## orthorhombic AlAgSc (No. 38)
r2SCAN+rVV10 results
V/N: 19 Å³ per atom